Simulation summary

Calculations on orthorhombic Fe₂Mg₃Sc₂ [Cmmm] with DFT-r2SCAN yield a magnetic moment of 0.0 μB per atom.
Calculations on LaCoGe2 [Cmcm] with DFT-r2SCAN yield a magnetic moment of 0.0 μB per atom.
Calculations on triclinic CeCl₈NaSn₂ [P1̄] with r²SCAN+U yield a magnetic moment of 0.1 μB per atom.
With DFT-r2SCAN, we obtain for orthorhombic B₂Ga₂Mn₅ [Cmce] a magnetic moment of 0.0 μB per atom.
With r²SCAN+rVV10, we obtain for KHgPdCl6 [C2] a magnetic moment of 0.0 μB per atom.
With r²SCAN+U+rVV10, we obtain for monoclinic Cl₈Fe₂Fr₃ [C2/m] a magnetic moment of 0.7 μB per atom.
Calculations on monoclinic MnSe₃Zr [C2/m] with DFT-r2SCAN yield a magnetic moment of 0.0 μB per atom.
With DFT-r2SCAN, we obtain for orthorhombic CuNi₁₄Pt [Amm2] a magnetic moment of 0.6 μB per atom.